DFT results

We ran LDA on Cu2InAlSe3S (P1, #1) (remark: doubtful: it includes the strain energy of another functional's geometry) and found that its E_mix (ref. Cu2InAlS4 and Cu2InAlSe4, both I-4) is 2.670 meV atom⁻¹.